Calculated properties

At the LAK on r2SCAN geometries level, a Zn atom (neighbours O at 1.90, 1.93 and 1.98 Å; nearest metal Ga at 3.08 Å; 2.06 Å from the defect) at an O vacancy (charge +1; the missing O was bonded to 1 Ga and 3 Zn; nearest metals Ga at 1.6 Å, Zn at 2.0 Å, Zn at 2.1 Å, Zn at 2.3 Å and Zn at 3.3 Å) in amorphous In-Ga-Zn oxide (In:Ga:Zn = 1:1:2) (remark: a learned potential made the glass; this form is never the stable one in HSE06) shows a net s spin on the atom (in its PAW sphere) of 0.004 electrons, a net p spin on the atom (in its PAW sphere) of 0.015 electrons and a net d spin on the atom (in its PAW sphere) of 0.012 electrons.

At the DD-PBE0 on HSE06 geometries level, Fe at the Zn position in ZnO (charge +1, spin 5/2, about C3v symmetry, nucleus: Fe with 4 O at 1.89 to 1.90 Å, part of the defect and with the most spin) shows a net spin on the atom (in its Voronoi cell) of 4.196 electrons.

According to rev-vdW-DF2, the band of the rock of SiH2 bonded to two Ge (2 modes per cell) at the reacting site before the step H* + H* → H2(g) (with both atoms from the first of two neighbouring top atoms that aren't dimerised (SiH-H and SiH-H); each site atom also has an outer H) on H-covered Ge(001)-2×1, with its top layer of Si (2.6 nm² cell) (remark: not checked against measurements) has an infrared intensity (per cell, field normal to the surface) of 0.0 km/mol.

At the transition-state theory on rev-vdW-DF2//r2SCAN+rVV10 level, the reaction O-H* + MoO2Br2 → O-MoO2Br* + HBr on model native oxide of Mo: a-MoO3, 4.1 OH nm⁻² (supercell area 1.46 nm², p_gas = 10 Pa) (remark: this method missed its lab check on sticking probabilities; an upper limit; from a constrained structure, not a true saddle; one patch of a glass that a learned potential made; with estimated vibrations) shows a Arrhenius activation energy of the reaction from the adsorbed state (250 °C) of 0.94 eV, a log10 of the rate constant of the reaction from the adsorbed state in s⁻¹ (250 °C) of 3.7 and a log10 of the reaction probability per collision (250 °C) of -7.4.

At the r2SCAN level, a Ga atom (bonded to 4 O at 1.83 to 1.92 Å) in amorphous 2:2:1 indium-gallium-zinc oxide (sample 7, generated by quenching, no defect introduced) (remark: such values missed their lab check; a learned potential made the glass) shows a quadrupole coupling C_Q of ⁷¹Ga of 25.6 MHz and a field-gradient asymmetry η of 0.53.

At the r2SCAN + transition-state theory with r2SCAN vibrations level, Ta2Si (I4/mcm) (stoichiometric compound) (remark: this method missed its lab check on diffusion in compounds; a lower path may exist) shows a Arrhenius activation energy at 300 °C of the net-transport (not tracer) diffusivity of Si (in the basal plane) of 6.79 eV, a log10 of the net-transport (not tracer) diffusivity of Si in cm²/s at 100 °C (in the basal plane) of -90.5, a log10 of the net-transport (not tracer) diffusivity of Si in cm²/s at 300 °C (in the basal plane) of -58.4, a log10 of the net-transport (not tracer) diffusivity of Si in cm²/s at 400 °C (in the basal plane) of -49.6, a prefactor of the net-transport (not tracer) diffusivity of Si (in the basal plane) of 20 cm²/s and an activation volume of the net-transport (not tracer) diffusivity of Si (in the basal plane) of 1.16 atomic volumes.

According to scalar-relativistic r2SCAN, an isolated pair of neutral Be and O atoms (lowest electronic state found, the interaction energy over the bare nuclei's repulsion) (remark: not checked against measurements) has a screening function (1.2 Å apart) of -0.0115.

According to binary-encounter-Bethe (BEB) theory on Hartree-Fock orbitals with an ωB97M-V threshold, gaseous BMe2(OAc) (name: (acetato)dimethylborane) (remark: not checked against measurements) has an electron-impact ionization rate coefficient (Maxwellian electrons, kT = 2 eV) of 1.4e-16 m³/s, an electron-impact ionization rate coefficient (Maxwellian electrons, kT = 3 eV) of 1.5e-15 m³/s, an electron-impact ionization rate coefficient (Maxwellian electrons, kT = 5 eV) of 1.3e-14 m³/s and an electron-impact ionization rate coefficient (Maxwellian electrons, kT = 10 eV) of 8e-14 m³/s.